Simulation summary

When LaInTe (No. 129) is calculated with r2SCAN+rVV10, the bulk modulus is 51 GPa.
We ran r2SCAN+rVV10 on ZnIn2SnN4 (No. 31) (temperature: 300, grain: 20) and found that its lattice thermal conductivity in its best direction at 300 K by the Boltzmann equation in r2SCAN is 49.23 W/(m K), its mean lattice thermal conductivity with one isotope of each element at 300 K by the Boltzmann equation in r2SCAN is 51.61 W/(m K), its share of the heat-carrying phonons' scattering that is by four-phonon collisions at 300 K by the Boltzmann equation in r2SCAN is 6.4 %, its free path beyond which half of the heat is carried at 300 K by the Boltzmann equation in r2SCAN is 205.2 nm, its lattice thermal conductivity along a at 300 K by the Boltzmann equation in r2SCAN is 46.15 W/(m K) and its lattice thermal conductivity along b at 300 K by the Boltzmann equation in r2SCAN is 46.65 W/(m K).
We ran PBE0 on LuHgF5 (C2/c) and found that its calculated least direct gap is 5.57 eV, its density is 6.23 g/cm³ and its energy above competing phases is 44 meV/atom.
When Cd2AsI (No. 31) is calculated with r2SCAN+rVV10 with independent particles and HSE06's gap, the spread of the onset of absorption between polarisations is 1.15 eV, the electronic permittivity by independent particles is 8.08, the limiting solar efficiency of a film 500 nm thick is 14.9 % and the absorption coefficient at 589 nm is 5.77 per μm.
When InTaO3 (No. 227) is calculated with r2SCANh, the magnetic moment is 0.00 μB/atom.
When Hf3Co3SnSb2 (No. 44) (double counting: fixed, bands: r2scan, kelvin: 600, wavelength: 5000) is calculated with r2SCAN+DMFT at 600 K with no U on the anions and a fixed double counting, paramagnetic, from the conductivity under 0.5 eV, the plasma energy of the conductivity under 0.5 eV by DMFT is 2.58 eV.
When Al2Ge2O7 (No. 10) (temperature: 300) is calculated with Boltzmann equation in the hybrid HSE06, the lattice thermal conductivity in its worst direction at 300 K by the Boltzmann equation in HSE06 is 9.35 W/(m K), the ratio of the best direction's lattice thermal conductivity to the worst's at 300 K by the Boltzmann equation in HSE06 is 3.49, the mean width of the phonons, as a share of their frequency, at 300 K by the Boltzmann equation in HSE06 is 0.86 % and the share of the lattice thermal conductivity that is tunnelling between modes at 300 K by the Boltzmann equation in HSE06 is 4.71 %.
We ran r2SCAN on ordered Sn0.75Ge0.25O2 (No. 65) (temperature: 300) and found that its lattice thermal conductivity along c at 300 K by the Boltzmann equation in r2SCAN is 36.33 W/(m K).
We ran r2SCAN on Hg3UO6 (No. 148) and found that its formation energy is -1.49 eV/atom.
When the (101) Ca2LaGeN surface (No. 127) is calculated with r2SCAN, the surface energy is 1.05 J/m2.
We ran r2SCAN on BaRh2Ge2 (No. 139) and found that its formation energy is -0.82 eV/atom.
When ScAlF6 (No. 148) (temperature: 300) is calculated with r2SCAN, the lattice thermal conductivity in its best direction at 300 K by the Boltzmann equation in r2SCAN is 6.86 W/(m K), the mean lattice thermal conductivity with one isotope of each element at 300 K by the Boltzmann equation in r2SCAN is 5.71 W/(m K), the share of the heat-carrying phonons' scattering that is by four-phonon collisions at 300 K by the Boltzmann equation in r2SCAN is 15.5 %, the free path beyond which half of the heat is carried at 300 K by the Boltzmann equation in r2SCAN is 6.1 nm, the lattice thermal conductivity along a at 300 K by the Boltzmann equation in r2SCAN is 5.13 W/(m K) and the lattice thermal conductivity along b at 300 K by the Boltzmann equation in r2SCAN is 5.13 W/(m K).
When BSb (F-43m) is calculated with HSEsol, the formation energy is 0.29 eV/atom.
When NaScTi15O32 (No. 25) is calculated with B3LYP, the volume is 15.0 Å³/atom.
When mercury(II) metavanadate (HgV2O6) (No. 12) is calculated with r2SCAN+D4, the shear modulus is 34.2 GPa and the Young's modulus is 88.1 GPa.
We ran r2SCAN on TaVIr2Ge2 (No. 115) and found that its shear modulus is 79 GPa and its Young's modulus is 211 GPa.